Calculated properties

Calculations on hexagonal NbMnGe in P-62m, no. 189 with LDA yield a formation energy of -0.38 eV/atom.
Calculations on monoclinic CoPd2Ni5Si8 in Pm, no. 6 with r2SCAN yield a lattice constant a of 7.769 Å, a lattice constant b of 3.340 Å, a lattice constant c of 7.793 Å, a density of 6.516 g/cm³, a mean distance to the nearest neighbour of 2.282 Å and a β of the conventional cell of 95.38 °.
Calculations on the (110) tetragonal Fe2CoPd surface in P4/mmm, no. 123 (thickness t = 7.8 Å) with BLYP yield a calculated band gap of 0.00 eV.
With LDA, we obtain for rhombohedral BaAlBTiO6 in R3, no. 146 (remark: doubtful: it includes the strain energy of another functional's geometry) an energy of mixing from BaB2TiO6 and BaAl2TiO6 in the R-3 structure of 75.37 meV/atom.
Calculations on Al2In6Sb7As in Cm with PET-OMAD-S (machine-learned potential) yield a bulk modulus of 45 GPa.
Calculations on the (010) surface of WGeSi in Cmmm (8.1 Å film) with PBE yield a density of states within about 0.2 eV of the Fermi level of 0.497 states/eV per atom.
With vdW-DF-C09, we obtain for a neutral zinc vacancy (VZn) (site 1 of 5) in trigonal CdZn5S5Se in P3m1, no. 156 (simulation box of 36 atoms) (remark: doubtful: the moment doesn't fit the electron count, so bands are partly filled on this k-mesh) a calculated widest gap near the Fermi level of 1.335 eV and a calculated gap between filled and empty levels of 0.000 eV.
With PBE, we obtain for the (110) surface of CaSO4 in F-43m (6.0 Å film) (remark: doubtful: it includes the strain energy of another functional's geometry) a surface energy of 0.18 J/m2.